Calculated properties

## the gas-phase ion-pair formation e⁻ + 1-C4H8 → CH3CHCHCH2⁺ + H⁻ + e⁻, parent molecule: 1-butene
PBE0-D3(BJ)//ωB97X-D3(BJ) results
remark: not checked against measurements
thermochemical threshold at 0 K: 10.21 eV

## zinc-blende gallium(III) arsenide, H_{i}, minimum-energy configuration at every charge state
HSE06 hybrid DFT results
(+/-) level relative to the valence band maximum: 0.93 eV
dε(+1/-1)/dP, referenced to the VBM: -31 meV/GPa
pressure coefficient of the (+1/-1) transition level relative to the conduction band, as depth below the CBM: 149 meV/GPa

## AlN(10-10) slab with each top Al terminated by a single NH2 and each top N by a single H, surface N atom (bonded to 2 H and Al, and to Hf of the adsorbate; 0.1 Å above the adsorbate-free surface's top heavy atom) beside the adsorbed product of the step N-H* + HfCl4 → N-HfCl3* + HCl, adsorbed at a surface density of 1.08 × 10¹⁴ per cm²
r2SCAN on r2SCAN+rVV10 geometries results
remark: the product may have lower forms
net Bader charge of the nitrogen atom in the ground state: -1.59 e
Bader charge on N in the core-hole state, including the charge of the hole: -1.41 e

## gaseous IrO, name: iridium monoxide
ωB97M-V without VV10//ωB97X-D3(BJ) results
remark: a ground state's spin is unsure
dipole moment μ: 3.24 D

## non-crystalline Ga2O3, O atom (neighbours Ga at 1.83 Å (which has 4 O), Ga at 1.87 Å (4 O), Ga at 1.92 Å (5 O)), defect-free, melt-quenched sample 2
HSE06 ΔSCF on r2SCAN geometries results
remark: not checked against measurements; a learned potential made the glass
oxygen 1s core-level binding energy minus its mean value in the film without defects: -0.06 eV

## amorphous Si3N4 surface with 4.3 NH2 nm⁻² and 4.3 NH nm⁻², reaction Ru(C6H6)(chd) → Ru(C6H6)* + chd (Ru(C6H6)(chd) = (benzene)(1,3-cyclohexadiene)ruthenium) at a full inhibitor layer of acetylacetone (enol) (bound by Hacac + NH2* → C5H7O2* + NH3; 3.4 per nm²), less one molecule per cell,, surface cell area 1.16 nm², p = 10 Pa
transition-state theory on r2SCAN+rVV10 results
remark: not checked against measurements; from a constrained structure, not a true saddle; its edge-sharing tetrahedra may be unusually reactive; one patch of a glass that a learned potential made; the slab has a lower form; the true top may be higher; with estimated vibrations
log₁₀ of the Arrhenius prefactor for the surface reaction starting from the adsorbed state, in s⁻¹, at 250 °C: 13.3
base-10 logarithm of the unimolecular rate constant from the adsorbed state in s⁻¹ at 250 °C: -21.0

## anatase cell of 8 TiO2 units with 1 Y and 1 V occupying Ti positions, most stable of the configurations tested, unstressed
DFT-LDA results
remark: the same calculation in r2SCAN+rVV10 missed its lab check; functionals give different forms of the rutile cell; these methods wrongly put other TiO2 phases below rutile
energy relative to rutile: -42.5 meV per formula unit

## freestanding (110)-oriented cubic fluorite CeO2 (Fm-3m) film 8 cation layers thick, 1 NH3 adsorbed on each surface per 42 Å² cell
one-shot HSE06 on r2SCAN+rVV10 orbitals and geometries results
remark: not checked against measurements; sensitive to the arrangement of H; the k-mesh can miss a band edge
average ionization potential of the two surfaces: 5.13 eV

## 4H-carborundum [P6_3mc, hexagonal], Al_{Si}-C_{i} associate, 4H polytype, charge -1, Cs symmetry, local vibrational mode: the highest of 2, mainly a stretch of C-C
RPBE at r2SCAN's lattice results
mode frequency (harmonic): 1527 cm^-1

## zinc-blende gallium(III) phosphide, Cr_{Ga}, Δμi = 0 for all elements, relative to the elemental phases
rev-vdW-DF2 with HSE06 band edges results
remark: not checked against measurements
E_form (EF at midgap): 1.60 eV
stable charge state q at midgap EF: 0.00 e

## monoclinic hafnium dioxide [P2_1/c, monoclinic], Gd_{Hf}
r2SCAN meta-GGA results
number of unpaired electrons outside 4f shells in charge state +1: 0.0
number of unpaired electrons outside 4f shells in charge state 0: 1
number of unpaired electrons outside 4f shells in charge state -1: 0.0

## interstitial H in amorphous InGaZnO4 (cooled at 3 K/ps), 168-atom sample no. 4, Fermi level at the conduction band minimum, against ½H2
HSE06 (relaxed in HSE06) results
remark: a learned potential made the glass; not checked against measurements
site-minimum formation energy, charge +1: -0.89 eV
formation energy E_f at the most favorable site for charge -1, with the -1 state restricted to the hydride: 0.90 eV
formation energy of a hydroxyl with two nearby trapped electrons at the most stable site in charge state -1: 0.53 eV

## RhSi [Pnma], Rh-Si divacancy
r2SCAN meta-GGA results
remark: this method missed its lab check on diffusion in compounds
effective formation energy at 300 °C and exact stoichiometry: 3.41 eV

## clean (100)-oriented TiN surface, reaction Mo(PhEt)2 → C16H19Mo* + H* (by C-H scission, on the surface's metal atoms; Mo(PhEt)2 = bis(ethylbenzene)molybdenum) at a full inhibitor layer of 3-hexyne (bound by hexyne → C6H9* + ½ H2; 2.8 per nm²), less one molecule per cell,, surface cell area 1.78 nm², p = 10 Pa
transition-state theory on optB88-vdW//r2SCAN+rVV10 results
remark: not checked against measurements; a structure isn't fully relaxed; an unconfirmed saddle; with estimated vibrations
log10 of the reactive sticking probability at 250 °C: -8.0

## amorphous oxide of In and Zn in the atomic ratio 1:1, Zn atom (bonded to 4 O at 1.91 to 2.03 Å) (the 2nd highest in coupling of 3 such), defect-free, melt-quenched sample 1
HSE06 on r2SCAN geometries results
remark: such values missed their lab check; a learned potential made the glass
⁶⁷Zn quadrupolar coupling constant C_Q: 11.3 MHz

## D022 Al3Ti(112) roughened by 0.5 monolayer of its own atoms on random lattice sites, ensemble average over 2 supercells, each 110 Å² in surface area
LAK + Boltzmann transport results
remark: the same calculation in r2SCAN missed its lab check on pure metals
1 − p, with p the Fuchs specularity parameter (0 for specular reflection): 0.887
excess resistivity × film thickness per surface, thick-film limit, mean over current directions: 22.42 μΩ cm nm
excess resistivity × film thickness per surface, thick-film limit, for current flow along [11-1]: 26.29 μΩ cm nm
excess resistivity × film thickness per surface, thick-film limit, for current flow along [1-10]: 18.53 μΩ cm nm